| formula | space group | case | functional | remark | result |
|---|---|---|---|---|---|
| free-standing (001) slab of polar orthorhombic (Pca21) ZrO₂ with 6 cation layers | - | polar axis c, with 1 × (O replaced by 2 Cl) on each face per 27 Å² cell, faces named by its polarization as cut | HSE06 on r2SCAN+rVV10 geometries | not checked against measurements; the film left that phase as it relaxed, and what it became depends on the search; rough, as the bare film leaves this phase | ΔE per O → 2 Cl exchange vs. the bare slab (HCl in, H₂O out, negative if favorable) -0.850 eV |
| free-standing (001) slab of polar orthorhombic (Pca21) HfO₂ with 6 cation layers | - | polar axis c, 1×2 cell, with 2 × (OH⁻ added on the positive face and H⁺ added on the negative face), doped with 2 Dy for Hf and 1 O vacancy per 52 Å² cell, dopants in the outermost cation layer at the polarization's negative face | one-shot HSE06 on r2SCAN+rVV10 orbitals and geometries | not checked against measurements | solution energy (taking up bixbyite Dy2O3 and giving off monoclinic HfO2) -0.447 eV per Dy |
| Rh | Fm-3m | substitutional Os solute on the Rh site at a coherent (111) twin boundary | DFT (r2SCAN) | this method missed its lab check | change in fault energy per 1% of sites, estimated for a dilute random solid solution -3.9 mJ/m² |
| InP | - | Na interstitial defect (Naᵢ) | hybrid DFT (HSE06) | a lower state may be missing; this method missed its lab check | maximum stable charge state 1 e; lowest stable charge state 0.00 e |
| insertion AlH(CH₃)₂(g) + SiF₂(g) → Al(SiHF₂)(CH₃)₂(g) | - | - | ωB97M-V//ωB97X-D3(BJ) | - | Δ_rH(298 K) -101.8 kJ mol⁻¹; Gibbs free energy change for the reaction at 100 °C and 1 bar -45.9 kJ mol⁻¹; Gibbs free energy change for the reaction at 200 °C and 1 bar -30.1 kJ mol⁻¹; Gibbs free energy change for the reaction at 300 °C and 1 bar -14.3 kJ mol⁻¹; Gibbs free energy change for the reaction at 400 °C and 1 bar 1.4 kJ mol⁻¹ |
| aqueous cleavage of the B-O bond of B(OH)2-OSi(OH)3 (a cluster model of borosilicate glass) by water (helped by H2PO4⁻) | - | 3 further explicit waters, etchant at 1 mol/L, associative path | ωB97M-V/SMD//B3LYP-D4 | this method missed its lab check | product complex (PC) electronic energy relative to infinitely separated reactants -62.5 kJ mol⁻¹ |
| reactant complex of the gas-phase protolysis Rh(acac)(cod) + HCOOH → Rh(HCOO)(cod) + Hacac | - | singlet; Hacac: acetylacetone (enol), acac: acetylacetonate, cod: 1,5-cyclooctadiene | PW6B95-D3(BJ)//ωB97X-D3(BJ) | not checked against measurements | H_rel (298 K, separated reactants as zero) -38.1 kJ mol⁻¹ |
| clean Mo(110) compared with amorphous SiO₂ with an OH density of 4.1 nm⁻² | - | initial uptake of tricarbonyl(cycloheptatriene)molybdenum after the inhibitor acetylacetone (enol) (100 Pa; a full layer wherever it stays), precursor at 10 Pa | transition-state theory on r2SCAN+rVV10 (no better than guessing on published processes) | this method missed its lab check on sticking probabilities; first steps on ideal surfaces, not a film's selectivity; one patch of a glass that a learned potential made; the slab has a lower form; this approach missed its lab check on selectivity; uptake on Mo(110) may be too high; uptake on SiO2 may be too low | decadic logarithm of the uptake rate ratio r(Mo(110))/r(SiO₂) at 150 °C -20.4 |
| wurtzite GaN alloyed with Li and Hf at 12.5% and 25% of the cation sites, respectively | - | stress-free, one quasi-random Ga30Hf12Li6N48 cell | r2SCAN+rVV10 | - | volume per cation 24.33 Å³; lattice parameter ratio c/a 1.542; mean wurtzite u value 0.3928 |
| Ga+V co-substituted ZrO₂ with the tetragonal P42/nmc structure (cation-site fractions: 6.25% Ga, 6.25% V) | - | stress-free, one quasi-random Zr28Ga2V2O64 cell | r2SCAN+rVV10 | this method missed its lab check; the tetragonal cell is distorted, and is tetragonal only on average | average clamped static dielectric constant 33.0; smallest principal value of ε_r^S (static) 19.8; intermediate principal value of the clamped static dielectric tensor 36.8; maximum principal static dielectric constant, strain-clamped 42.4 |
| adsorbed SiCl₄ on clean GaAs(110) | - | coverage 0.74 per nm², reacted: split into SiCl3 (on As) and Cl (on Ga), 1 Si-Cl bond opened | r2SCAN+rVV10 | this method missed its lab check; other products may be lower | reactive adsorption energy relative to the gas-phase molecule (negative = exothermic) -1.24 eV |
| Al3Zr | I4/mmm | interstitial C, D023 structure | RPBE | not checked against measurements | formation energy above that of the most favorable C site, at the Al-rich extreme where the formation energy of a native defect falls to zero 0.03 eV; formation energy above that of the most favorable C site, at the Zr-rich extreme where the formation energy of a native defect falls to zero 0.00 eV; relative formation energy of C (most stable site = 0) at chemical potentials midway between the two limits 0.00 eV |
| 4H-SiC | - | carbon divacancy (Vac(C)–Vac(C)), 4H polytype, charge -1, spin 1/2, on the quasi-cubic site of C and the quasi-cubic site of C, about C1 symmetry, nucleus: Si with 4 C at 1.88 to 1.89 Å, 3.05 Å from the atom with the most spin | DD-PBE0 on HSE06 geometries | the isotropic part lacks core polarization | ²⁹Si isotropic hyperfine coupling constant -26.2 MHz; anisotropic ²⁹Si hyperfine constant b (A∥ = a + 2b) -2.27 MHz |
| non-crystalline SiO₂ with 4.1 surface OH groups per square nanometer | - | reaction O-H* + Ru(dmpd)2 → O-Ru(dmpd)* + Hdmpd (Ru(dmpd)2 = bis(2,4-dimethylpentadienyl)ruthenium) at a full inhibitor layer of bis(dimethylamino)dimethylsilane (bound by SiMe2(NMe2)2 + H* → SiC4H12N* + C2H7N; 2.1 per nm²), 1.45 nm² cell, gas at 10 Pa | transition-state theory on optB88-vdW//r2SCAN+rVV10 | not checked against measurements; from a constrained structure, not a true saddle; one patch of a glass that a learned potential made; the slab has a lower form; with estimated vibrations | Arrhenius activation energy at 250 °C, relative to the adsorbed state 1.82 eV; log10[k(250 °C)/s⁻¹] for the adsorbed precursor state reacting -4.0; log k_b (base 10, backward reaction, s⁻¹) at 250 °C 9.5; log10 of the reactive uptake coefficient at 250 °C -12.5 |
| β-Ga₂O₃ | C2/m | Te incorporated on the O sublattice (Te(O)), in its lowest form at each charge | hybrid DFT (HSE06) | not checked against measurements | ε(+2/0) − E_VBM at ΔV/V = -1.5% (hydrostatic) 2.241 eV; ε(+2/0) − E_VBM at ΔV/V = +1.5% (hydrostatic) 2.156 eV; thermodynamic transition level ε(+2/0) relative to the valence band maximum under +2% biaxial strain in the (001) plane 2.022 eV; Fermi level above E_V at which the stable charge state changes between +2 and 0, at -1% strain under uniaxial stress along [100] 2.215 eV; Fermi level above E_V at which the stable charge state changes between +2 and 0, at +1% strain under uniaxial stress along [100] 2.172 eV |
| FeCl2(10-14) | - | reaction Fe(CO)* + 2 Cl* → Fe vacancy + FeCl2(CO)(g) at a top Fe atom (originally bonded to 5 Cl), 1.50 nm² cell | rev-vdW-DF2//r2SCAN+rVV10 | not checked against measurements; another spin state is close in energy; includes a rearrangement of the surface; its electronic state is in doubt; the vacancy's form may be peculiar to r2SCAN+rVV10 | energy cost of releasing the etch product from the surface into the gas phase 1.10 eV |
| GaP | - | B incorporated on the P sublattice (B(P)), charge -2, no free-carrier scattering, 1e20 defects/cm³ | r2SCAN + T-matrix and Boltzmann transport | this method missed its lab check on dopants that give free carriers; the defect's scattering is probably a little low | κ_lat at room temperature with boundary scattering (L = 20 nm) 7.13 W/m·K; κ_lat at room temperature with boundary scattering (L = 100 nm) 18.2 W/m·K; κ_lat at room temperature with boundary scattering (L = 1000 nm) 45.8 W/m·K |
| L11 PtCu | - | - | RPBE + Boltzmann transport with electron-phonon scattering | the same calculation in r2SCAN missed its lab check on Hall coefficients for a constant mean free path; so anisotropic that a polycrystal's value can lie far from the mean | ordinary R_H at 295 K (H ∥ a, low-field limit, negative if electron-like) 0.239 ×10⁻¹⁰ m³/C; R_H (ordinary, B → 0, B ∥ c, T = 295 K, negative if electron-like) 1.87 ×10⁻¹⁰ m³/C; ordinary Hall coefficient R_0 in the weak-field limit at 295 K, averaged over directions (negative for electron-like carriers) 0.782 ×10⁻¹⁰ m³/C; lattice-scattering-limited Hall mobility at 295 K based on averages over directions 21 cm2/V·s |
| COOH(ads) → CO₂(ads) + H(ads) on the Ni(111) surface | - | - | rev-vdW-DF2 | not checked against measurements | reaction energy relative to isolated adsorbed species, without coadsorbate interactions -0.15 eV |
| clean C54 TiSi₂(001) surface | - | surface Ti atom (bonded to 7 Si, and to O of the adsorbate; 0.1 Å above the adsorbate-free surface's top heavy atom) beside intact adsorbed AlMe2(OiPr), coverage 0.64 per nm² | r2SCAN ΔSCF on r2SCAN+rVV10 geometries | its lab check passed, but had no case like this; the thin slab distorts; the surface is metastable, as it has a lower form; its calibration, in a metal, may not carry over; a bond of the surface opens | Ti 2p3/2 core-electron binding energy (CEBE) from E_F on a scale anchored to one measured line 454.17 eV |
| atomic fluorine adsorbed on Si-terminated CoSi₂(111) | - | - | r2SCAN+rVV10//rev-vdW-DF2 | the same calculation in rev-vdW-DF2 missed its lab check on binding energies | harmonic ΔG_ads at 200 °C, 10 Pa -3.87 eV; harmonic ΔG_ads at 300 °C, 10 Pa -3.67 eV; harmonic ΔG_ads at 400 °C, 10 Pa -3.46 eV |
| disordered RuO2 layer on Ru(0001), with 3.8 OH per nm² (a model of ruthenium's native oxide) | - | reaction [C4H9S]* + Ru(tmm)(CO)3 → [C4H9S]Ru(tmm)(CO)2* + CO (Ru(tmm)(CO)3 = tricarbonyl(trimethylenemethane)ruthenium) at a full inhibitor layer of butanethiol (bound by BuSH + OH* → C4H9S* + H2O; 3.8 per nm²), less one molecule per cell,, 1.57 nm² cell, gas at 10 Pa | transition-state theory on r2SCAN+rVV10 | not checked against measurements; an unconfirmed saddle; one patch of a glass that a learned potential made; the reference layer relaxed to a lower form; with estimated vibrations | Arrhenius activation energy at 250 °C, relative to the adsorbed state 1.98 eV; log10 of the prefactor of the reaction from the adsorbed state in s⁻¹ at 250 °C 12.4; log10[k(250 °C)/s⁻¹] for the adsorbed precursor state reacting -6.6; log k_b (base 10, backward reaction, s⁻¹) at 250 °C 5.2 |
| bare Mo(110) surface | - | one impact of a neutral 5 eV H atom, incident along the normal, on a line that passes 0.87 Å from Mo at the top and 0.84 Å from Mo 2.1 Å below the top, slab at 0 K, at the moment of the greatest force on the projectile | r2SCAN molecular dynamics | the total energy wasn't well conserved; one trajectory, not a mean; leaves out the loss to the electrons, which may be larger | kinetic energy of the projectile 3.88 eV |
| one Re atom on a free-standing 1H-TaS₂ sheet with an isolated Ta vacancy | - | - | RPBE on rev-vdW-DF2 geometries | not checked against measurements; the top is a crossing of two electronic states; leaving the opening costs more | permeation barrier across the sheet, referenced to the lowest-energy site 5.77 eV |
| anatase TiO2 with 4 Ga for Ti and 4 Sb for Ti in 8 formula units | - | lowest arrangement found, stress-free | DFT-LDA | the same calculation in r2SCAN+rVV10 missed its lab check; these methods wrongly put other TiO2 phases below rutile | relative energy (rutile = 0) 242.1 meV per formula unit |
| one iron adatom on unsupported graphene with a 555–777 reconstructed divacancy | - | - | RPBE on r2SCAN+rVV10 geometries | not checked against measurements; assumes that the spin changes freely | ΔE‡ for passage through the sheet, relative to the landing site 2.19 eV |
| the gas-phase dissociative electron attachment e⁻ + Sb(SH)3 → Sb(SH)2⁻ + SH | - | - | CCSD(T)//ωB97X-D3(BJ) | not checked against measurements | 0 K thermochemical limit for the reaction 0.65 eV |
| free-standing cubic (P-43m) HfO₂(111) slab with 5 cation layers | - | with 4 H2O taken up on each face per 44 Å² cell | one-shot HSE06 on r2SCAN+rVV10 orbitals and geometries | the same calculation in r2SCAN+rVV10 missed its lab check; the film left that phase as it relaxed, and what it became depends on the search; the bare film was held to its symmetry | binding energy per adsorbed H₂O relative to the pristine film (negative for favorable binding) -1.088 eV |
| SiCl₂CH₂CHCH₂* → CH₂CHCH₂* + SiCl₂* on Ni-terminated δ-Ni₂Si(100) (b < a < c) | - | - | rev-vdW-DF2 | - | C–Si distance in the transition state, breaking bond 2.12 angstrom; TS imaginary mode frequency with a frozen slab (absolute value) 46 1/cm; net Bader charge of the adsorbate at the transition state -0.18 e; ZPE difference between transition state and initial state -0.04 eV |
| Nb(110) + 0.8 F nm⁻² (terrace) | - | etch step *NbOF + *F → NbOF2(g) (the Nb is an adatom, and takes F from the terrace), 1.23 nm² cell | r2SCAN+rVV10 | - | Nb-F separation at the saddle point (bond formed in the reaction) 2.69 angstrom; length of the shortest of 3 scissile Nb-F bonds in the transition-state geometry 2.30 angstrom; Nb–F separation at the saddle point (longest of 3 bonds broken in the reaction) 4.70 angstrom; lower bound on the imaginary frequency of the transition state 79 1/cm |
| NiAl | Pm-3m | Zn on Al's site | DFT (PBEsol) | not checked against measurements | formation energy above that of the most favorable Zn site, at the Ni-rich extreme where the formation energy of a native defect falls to zero 0.00 eV; formation energy above that of the most favorable Zn site, at the Al-rich extreme where the formation energy of a native defect falls to zero 0.27 eV; relative formation energy of Zn (most stable site = 0) at chemical potentials midway between the two limits 0.00 eV |
| W | Im-3m | Ti solute substituting for W at the edge dislocation with Burgers vector 1/2⟨111⟩, Burgers vector 1/2⟨111⟩, line along ⟨112⟩, glide plane (110), one defect per 7.7 Å of line | DFT (PBEsol) | - | shortest interatomic distance to Ti in the bulk crystal 2.73 angstrom; q_Löwdin(Ti), bulk 0.30 e |